DFT results

- gaseous VO(OiPr)3⁻, doublet, anion of: triisopropoxooxovanadium: ωB97X-D3(BJ) Hirshfeld partial charge on vanadium 0.48 e, charge from Hirshfeld population analysis on the lone O bound to the central V -0.45 e, least positive Hirshfeld charge on one isopropoxo ligand -0.36 e, most positive Hirshfeld charge on one isopropoxo ligand -0.33 e, V Hirshfeld spin population 0.95, Hirshfeld atomic spin population of the lone oxygen atom on the central vanadium -0.05
- gaseous V(O)Me2⁻, triplet, anion of: dimethyloxovanadium: ωB97X-D3(BJ) Hirshfeld partial charge on vanadium 0.25 e, Hirshfeld partial charge on oxygen -0.52 e, Hirshfeld partial charge on each Me ligand -0.37 e, V Hirshfeld spin population 2.01, O Hirshfeld spin population -0.08, sum of Hirshfeld atomic spin populations within each CH3 ligand 0.03
- gaseous V(SH)4⁻, triplet, anion of: tetrakis(sulfanyl)vanadium: ωB97X-D3(BJ) Hirshfeld partial charge on vanadium 0.15 e, q_Hirshfeld per SH ligand -0.29 e, V Hirshfeld spin population 1.86, Hirshfeld spin population on each sulfanyl ligand 0.03
- gaseous VF, name: vanadium monofluoride: ωB97X-D3(BJ) Hirshfeld partial charge on vanadium 0.31 e, Hirshfeld partial charge on fluorine -0.31 e, V Hirshfeld spin population 3.96, F Hirshfeld spin population 0.04
- gaseous VCl3(NMe2)⁻, triplet, anion of: trichloro(dimethylamido)vanadium: ωB97X-D3(BJ) Hirshfeld partial charge on vanadium 0.27 e, least positive Hirshfeld partial charge among the chlorine atoms -0.35 e, max. Hirshfeld charge on one Cl atom -0.34 e, Hirshfeld group charge q(NMe₂) -0.23 e, V Hirshfeld spin population 1.83, minimum Cl atomic spin population (Hirshfeld) 0.04
- gaseous V(OMe)2, name: dimethoxovanadium: ωB97X-D3(BJ) Hirshfeld partial charge on vanadium 0.43 e, Hirshfeld q(OMe) per ligand -0.22 e, V Hirshfeld spin population 2.99, Hirshfeld spin population on each methoxy ligand 0
- gaseous V(OiPr), name: isopropoxovanadium: ωB97X-D3(BJ) Hirshfeld partial charge on vanadium 0.24 e, Hirshfeld charge of the isopropoxy group -0.24 e, V Hirshfeld spin population 3.93, net spin on the OCH(CH₃)₂ ligand by Hirshfeld partitioning 0.07
- gaseous VOCl2, name: dichlorooxovanadium: ωB97X-D3(BJ) Hirshfeld partial charge on vanadium 0.57 e, Hirshfeld partial charge on oxygen -0.26 e, Hirshfeld charge on each Cl atom -0.15 e, V Hirshfeld spin population 1.06, O Hirshfeld spin population -0.08, integrated spin density on each Cl atom (Hirshfeld partitioning) 0.01
- gaseous V(NMe2)4⁻, triplet, anion of: tetrakis(dimethylamido)vanadium: ωB97X-D3(BJ) Hirshfeld partial charge on vanadium 0.40 e, net Hirshfeld charge of each dimethylamido group -0.35 e, V Hirshfeld spin population 1.78, Hirshfeld spin population on each NMe2 ligand 0.05
- gaseous VCl3(NMe2), name: trichloro(dimethylamido)vanadium: ωB97X-D3(BJ) Hirshfeld partial charge on vanadium 0.35 e, least positive Hirshfeld partial charge among the chlorine atoms -0.17 e, max. Hirshfeld charge on one Cl atom -0.15 e, Hirshfeld group charge q(NMe₂) 0.14 e, V Hirshfeld spin population 1.06, minimum Cl atomic spin population (Hirshfeld) 0.02
- gaseous VCl2⁻, quintet, anion of: vanadium dichloride: ωB97X-D3(BJ) Hirshfeld partial charge on vanadium -0.10 e, Hirshfeld charge on each Cl atom -0.45 e, V Hirshfeld spin population 3.85, integrated spin density on each Cl atom (Hirshfeld partitioning) 0.07
- gaseous VBr, name: vanadium monobromide: ωB97X-D3(BJ) Hirshfeld partial charge on vanadium 0.31 e, Hirshfeld partial charge on bromine -0.31 e, V Hirshfeld spin population 3.91, Br Hirshfeld spin population 0.09
- gaseous VMe4, name: tetramethylvanadium: ωB97X-D3(BJ) Hirshfeld partial charge on vanadium 0.46 e, Hirshfeld partial charge on each Me ligand -0.11 e, V Hirshfeld spin population 1.01, sum of Hirshfeld atomic spin populations within each CH3 ligand 0
- gaseous VOCl, name: chlorooxovanadium: ωB97X-D3(BJ) Hirshfeld partial charge on vanadium 0.67 e, Hirshfeld partial charge on oxygen -0.37 e, Hirshfeld partial charge on chlorine -0.29 e, V Hirshfeld spin population 2.13, O Hirshfeld spin population -0.15, Cl Hirshfeld spin population 0.02
- gaseous VO2Cl⁺, doublet, cation of: chlorodioxovanadium: ωB97X-D3(BJ) Hirshfeld partial charge on vanadium 0.96 e, least positive Hirshfeld partial charge among the oxygen atoms -0.07 e, max. Hirshfeld charge on one O atom 0.01 e, Hirshfeld partial charge on chlorine 0.10 e, V Hirshfeld spin population -0.26, minimum O atomic spin population (Hirshfeld) 0.32
- gaseous V(O)H3, name: trihydridooxovanadium: ωB97X-D3(BJ) Hirshfeld partial charge on vanadium 0.52 e, Hirshfeld partial charge on oxygen -0.25 e, Hirshfeld charge on each H atom -0.09 e
- gaseous V(NH2), name: amidovanadium: ωB97X-D3(BJ) Hirshfeld partial charge on vanadium 0.20 e, stockholder (Hirshfeld) charge on the amido ligand -0.20 e, V Hirshfeld spin population 3.97, sum of Hirshfeld atomic spin populations over the amido ligand 0.03
- gaseous VCp2, name: bis(cyclopentadienyl)vanadium: ωB97X-D3(BJ) Hirshfeld partial charge on vanadium 0.16 e, net Hirshfeld charge per cyclopentadienyl (Cp) ligand -0.08 e, V Hirshfeld spin population 2.61, Hirshfeld spin population on each cyclopentadienyl ligand 0.20
- gaseous V(O)H⁺, doublet, cation of: hydridooxovanadium: ωB97X-D3(BJ) Hirshfeld partial charge on vanadium 1.16 e, Hirshfeld partial charge on oxygen -0.14 e, Hirshfeld partial charge on hydrogen -0.03 e, V Hirshfeld spin population 1.15, O Hirshfeld spin population -0.13, H Hirshfeld spin population -0.02
- gaseous VF4, name: vanadium tetrafluoride: ωB97X-D3(BJ) (remark: a structure keeps a stray imaginary mode) Hirshfeld partial charge on vanadium 0.76 e, Hirshfeld charge on each F atom -0.19 e, V Hirshfeld spin population 0.90, integrated spin density on each F atom (Hirshfeld partitioning) 0.03
- gaseous VO(NH2)2⁻, triplet, anion of: diamidooxovanadium: ωB97X-D3(BJ) Hirshfeld partial charge on vanadium 0.21 e, Hirshfeld partial charge on oxygen -0.54 e, lowest Hirshfeld group charge among the amido ligands -0.35 e, maximum Hirshfeld charge among the amido ligands -0.32 e, V Hirshfeld spin population 1.98, O Hirshfeld spin population -0.07
- gaseous VOF, name: fluorooxovanadium: ωB97X-D3(BJ) Hirshfeld partial charge on vanadium 0.74 e, Hirshfeld partial charge on oxygen -0.41 e, Hirshfeld partial charge on fluorine -0.34 e, V Hirshfeld spin population 2.12, O Hirshfeld spin population -0.14, F Hirshfeld spin population 0.01
- gaseous VO2⁺, singlet, cation of: vanadium dioxide: ωB97X-D3(BJ) Hirshfeld partial charge on vanadium 1.28 e, Hirshfeld charge on each O atom -0.14 e
- gaseous VO(OH)2⁺, singlet, cation of: dihydroxooxovanadium: ωB97X-D3(BJ) Hirshfeld partial charge on vanadium 1.04 e, charge from Hirshfeld population analysis on the lone O bound to the central V -0.15 e, Hirshfeld charge on each OH ligand 0.05 e
- gaseous VO2F, name: fluorodioxovanadium: ωB97X-D3(BJ) Hirshfeld partial charge on vanadium 0.86 e, Hirshfeld charge on each O atom -0.31 e, Hirshfeld partial charge on fluorine -0.25 e
- gaseous VI2, name: vanadium diiodide: ωB97X-D3(BJ) Hirshfeld partial charge on vanadium 0.36 e, Hirshfeld charge on each I atom -0.18 e, V Hirshfeld spin population 2.98, integrated spin density on each I atom (Hirshfeld partitioning) 0.01
- gaseous VMe2⁻, quintet, anion of: dimethylvanadium: ωB97X-D3(BJ) Hirshfeld partial charge on vanadium -0.15 e, Hirshfeld partial charge on each Me ligand -0.43 e, V Hirshfeld spin population 3.79, sum of Hirshfeld atomic spin populations within each CH3 ligand 0.1
- gaseous V(OiPr)3⁺, doublet, cation of: triisopropoxovanadium: ωB97X-D3(BJ) Hirshfeld partial charge on vanadium 0.73 e, Hirshfeld charge on each isopropoxo ligand 0.09 e, V Hirshfeld spin population 1.04, Hirshfeld spin population on each isopropoxo ligand -0.01
- gaseous VO2(OH), name: hydroxodioxovanadium: ωB97X-D3(BJ) Hirshfeld partial charge on vanadium 0.81 e, stockholder (Hirshfeld) charge on each O atom attached solely to the central V -0.33 e, Hirshfeld charge of the hydroxo ligand -0.15 e
- gaseous V(NEtMe)4⁺, singlet, cation of: tetrakis(ethylmethylamido)vanadium: ωB97X-D3(BJ) Hirshfeld partial charge on vanadium 0.49 e, Hirshfeld charge on each ethylmethylamido ligand 0.13 e
- gaseous VO(OH)3, name: trihydroxooxovanadium: ωB97X-D3(BJ) Hirshfeld partial charge on vanadium 0.65 e, charge from Hirshfeld population analysis on the lone O bound to the central V -0.30 e, Hirshfeld charge on each OH ligand -0.12 e
- gaseous V(OH), name: hydroxovanadium: ωB97X-D3(BJ) Hirshfeld partial charge on vanadium 0.25 e, Hirshfeld charge of the hydroxo ligand -0.25 e, V Hirshfeld spin population 3.96, Hirshfeld spin density on the hydroxide ligand 0.04